First-principles data

Q: What does LDA give for the (11-20) surface of CsFeGaF6 (space group P312) (5.4 Å film) (remark: doubtful: it includes the strain energy of another functional's geometry)?
A: The E_surf is 0.51 J/m².

Q: What does HSE give for LaIr₂PdAl₄(101̄0) surface (space group R3̄m) (6.1 Å thick layer) (remark: doubtful: it includes the strain energy of another functional's geometry)?
A: The E_surf is 1.66 J/m².

Task: estimate the LDA result for IrRhZn₄Si₂(112̄0) surface (space group P6̄m2) (4.0 Å thick layer) (remark: doubtful: it includes the strain energy of another functional's geometry).
Answer: E_surf 2.01 J/m²

Task: estimate the PET-OMAD-S (machine-learned potential) result for TiSnSb(100) surface (space group Fddd) (8.2 Å thick layer).
Answer: E_surf 1.18 J/m²

Task: estimate the SevenNet-l3i5 (machine-learned potential) result for the (001) surface of Y2Te3 (space group Fddd) (12.9 Å film).
Answer: E_surf 0.36 J/m²

Q: What does WC give for CaCu₂Si(101̄0) surface (space group P6₃/mmc) (3.5 Å thick layer) (remark: doubtful: it includes the strain energy of another functional's geometry)?
A: The E_surf is 1.65 J/m².

Q: What does SevenNet-0 (machine-learned potential) give for Y₂IrSi₂(100) surface (space group P4/mbm) (6.4 Å thick layer)?
A: The E_surf is 1.08 J/m².

Task: estimate the r²SCAN result for the (010) surface of MgTi5N6 (space group C2/m) (4.5 Å film).
Answer: E_surf 3.61 J/m²

Q: What does r²SCAN give for YAlCO(112̄0) surface (space group P6₃mc) (5.1 Å thick layer)?
A: The E_surf is 1.93 J/m².

Task: estimate the GGA-PBEsol result for the (010) surface of Ru3Co2Cu (space group Amm2) (6.6 Å film).
Answer: E_surf 3.01 J/m²

Task: estimate the vdW-DF3-opt2 result for the (001) surface of ZrNi4P2 (space group P42/mnm) (8.9 Å film) (remark: doubtful: it includes the strain energy of another functional's geometry).
Answer: E_surf 2.29 J/m²

Task: estimate the r²SCAN result for Sc₄InGaN₂(112̄0) surface (space group P6̄m2) (8.0 Å thick layer).
Answer: E_surf 1.53 J/m²